Calculated properties

compound, symmetry, case, functional, result
hexagonal FeSe, #194, +1.5% uniaxial strain along [1-100], CHGNet 0.3.0 (machine-learned potential), ΔE vs. the undeformed cell 1.045 meV/atom; applied uniaxial stress (σ > 0 for tension) 1.181 GPa
Al3PAs2, P3m1, -0.5% biaxial strain in the (0001) plane, DFT-PBEsol, ΔE vs. the undeformed cell 0.617 meV/atom; ⟨σ_∥⟩ (tension positive) -0.849 GPa